Calculated properties

* splitting of adsorbed SiH4 into adsorbed SiH3 and one hydrogen adatom on Si-terminated TaSi2(10-12) with silicon predeposited at an areal density of 11.8 atoms/nm², in-plane cell area 1.53 nm²: RPBE//rev-vdW-DF2 reverse activation barrier from the separately adsorbed products 1.74 eV, E_a,app (from the gas-phase reactant) 0.70 eV
* zinc-blende SiGe in F-43m, vacancy of Ge next to a vacancy of Ge, an ordered alloy, net spin 0 μB at charge 0 and 1 μB at charge -1: HISS (remark: the same atoms are lower as another defect; the spin is unsure; may be a broken-symmetry spin state; such values missed their lab check) free-to-bound emission linewidth at 0 K (electron capture in charge state 0) 0.15 eV, emission FWHM at 0 K for hole capture in charge state -1 0.14 eV
* glassy CaMgSi2O6, one H2 molecule, most stable site in a single supercell, center 2.6 Å from the nearest unperturbed host atom, shortest guest–host distance d(H–O) = 2.42 Å: r²SCAN+rVV10 (remark: not checked against measurements; a learned potential made the glass) insertion energy (from the gas phase, negative when bound) -0.21 eV, vibrational zero-point contribution to the solution energy E_sol 0.10 eV
* rhombohedral lanthanum aluminate, substitutional titanium impurity at the aluminum site: r2SCAN (remark: the spin is unsure) unpaired electron number in the q = +1 state 0.0, unpaired electron number in the q = 0 state 1, unpaired electron number in the q = -1 state 2, Ti local moment for q = 0 (PAW sphere) 0.78 μ_B, Ti local moment for q = -1 (PAW sphere) 1.20 μ_B
* diffusion of the pair of substitutional S and a vacancy on Al sites along the coincidence interface of Al3Sc(111) with Ru(0001), 3:13 surface unit cells, twist angle 16.1°, in-plane strain in Ru of 2.7% and 2.7%: PBEsol (remark: the same calculation in r2SCAN missed its lab check; an idealized interface) ΔE_m ([10-1]) 1.62 eV, ΔE_m ([-12-1]) 1.62 eV, excess migration barrier over bulk for the easiest direction 0.27 eV, migration barrier in the easiest direction minus the bulk's, plus the segregation energy -0.54 eV
* unpassivated (001) face of β-Mo2N, ordered monolayer of the thiol C4H10S (R-SH → RS* + ½ H2, R = butyl), packing density 5.54 molecules/nm², 1 per supercell: r²SCAN+rVV10 on rev-vdW-DF2 geometries (remark: not checked against measurements; r2SCAN+rVV10's magnetism here may be an artefact; the uncoated surface has a lower, rebuilt form) SAM formation energy per molecule vs the unfunctionalized surface and gas-phase precursor (negative if exothermic) -2.39 eV
* amorphous indium gallium zinc oxide with an atomic ratio of In:Ga:Zn = 5:1:6, In atom (neighbours O at 2.11, 2.16, 2.18, 2.18 and 2.37 Å; H at 1.83 Å; nearest metal Zn at 3.09 Å; 1.83 Å from the defect) at interstitial H (charge -1; as H on metal; nearest metals In at 1.8 Å, Ga at 2.2 Å, Zn at 2.6 Å, Zn at 2.7 Å and Ga at 2.9 Å): r2SCAN (remark: not checked against measurements; a learned potential made the glass; usually not the lowest form at this charge; without the cell's charged background, about 0.2 eV higher per unit of positive charge; with the core hole its sign may differ) initial-state chemical shift of the In 1s binding energy from its mean in the defect-free film -0.03 eV, initial-state In 1s core-level binding energy shift relative to the same atom in the defect-free structure -0.23 eV
* amorphous indium zinc oxide with an atomic In:Zn ratio of 2:1, Zn atom (bonded to 4 O at 1.90 to 1.99 Å), melt-quench model no. 7, without defects: r²SCAN with semicore states (remark: such values missed their lab check; a learned potential made the glass) ⁶⁷Zn quadrupolar coupling constant C_Q 19.7 MHz
* monoclinic zirconia, substitutional tantalum impurity at the zirconium site next to a substitutional nitrogen impurity at the oxygen site, charge +1, spin 1/2, on the O site with 3 Zr at a mean 2.09 Å, about C1 symmetry, nucleus: Ta with 6 O at 1.93 to 2.20 Å and 1 N at 2.03 Å, part of the defect, 2.03 Å from the atom with the most spin: DD-PBE0 on HSE06 geometries (remark: transition-metal guests' couplings missed their lab check; this charge is never the stable one; the isotropic part lacks core polarization) axial component b of the ¹⁸¹Ta hyperfine tensor (A∥ = A_iso + 2b) -3.29 MHz
* silicon-doped Hf0.75Zr0.25O2 in the polar Pca2_1 phase, Si on 6.25% of cation sites, cell and ions relaxed to zero stress, single Hf23Zr7Si2O64 SQS cell: r2SCAN (remark: not checked against measurements) a-axis length 5.309 Å, b 5.006 Å, c-axis lattice parameter 5.043 Å
* silicon carbide in P6_3mc, hexagonal, substitutional Mg on the Si site at the Si-core vacancy-type Frank partial, 4H polytype, b = 1/4[0001], line direction ⟨11-20⟩, fault plane (0001), lowest-energy core found, one defect every 12.3 Å along the line: HSE06 on r²SCAN geometries (remark: not checked against measurements) lowest-formation-energy charge state in the dislocation core, E_F at midgap 0.00 e, equilibrium charge state q in the bulk for E_F = E_VBM + E_g/2 -2 e, (+2/+1) transition level above the bulk valence band maximum for the defect at the dislocation core 0.75 eV, (+1/0) transition level above the bulk valence band maximum for the defect at the dislocation core 0.97 eV, (0/-1) transition level above the bulk valence band maximum for the defect at the dislocation core 1.71 eV, (-1/-2) transition level above the bulk valence band maximum for the defect at the dislocation core 2.17 eV
* amorphous In-Ga-Zn oxide (In:Ga:Zn = 2:3:1), In atom (bonded to 5 O at 2.05 to 2.26 Å), defect-free, quenched sample 6: r²SCAN with semicore states (remark: such values missed their lab check, which had only other elements; a learned potential made the glass; the sign means little, as η is near 1) quadrupole coupling constant C_Q of ¹¹⁵In 179 MHz
* molybdenum monocarbide in P-6m2, hexagonal, vacancy-mediated indium diffusion, occupying the Mo lattice site, associated with a missing Mo atom: RPBE on r²SCAN geometries (remark: the same calculation in r2SCAN missed its lab check) activation energy for diffusion with a frozen-in vacancy concentration 2.65 eV
* isolated Rh adatom at the B-type step (triangular microfacet) on Ir(111): transition-state theory on RPBE with r²SCAN+rVV10's prefactor (remark: the same calculation in r2SCAN+rVV10 missed its lab check on barriers) periphery-diffusion hopping rate per path along the foot of the step at 25 °C 33 s⁻¹, periphery-diffusion hopping rate per path along the foot of the step at 100 °C 4400 s⁻¹, periphery-diffusion hopping rate per path along the foot of the step at 250 °C 1.2e+06 s⁻¹, periphery-diffusion hopping rate per path along the foot of the step at 400 °C 2.5e+07 s⁻¹
* luzonite Ga0.75Al0.25As, substitutional molybdenum impurity at the gallium site, ordered compound, μ_i set to the pure elements: rev-vdW-DF2 with HSE06 band edges (remark: not checked against measurements) formation energy with the Fermi level at midgap 2.95 eV, most stable charge state with the Fermi level at midgap 0.00 e
* amorphous gallium zinc oxide with an atomic Ga:Zn ratio of 1:2, mean spectrum of 8 random O atoms, quenched sample no. 7, free of defects, convolved with a 1 eV broadening function, energies calibrated on the observed peak of ZnO: r²SCAN with a full core hole (remark: such values missed their lab check; a learned potential made the glass) onset energy of the oxygen K-edge NEXAFS spectrum at the 0.25 Mb level 532.40 eV, spectral centroid E_c of the oxygen K-edge absorption in the range 528 to 548 eV 538.69 eV, O K-edge absorption peak energy (single peak) 534.9 eV